Cd4MgS3Te2 in Cm by MACE-MPA-0 (machine-learned potential) => atomic volume 30 Å^3/atom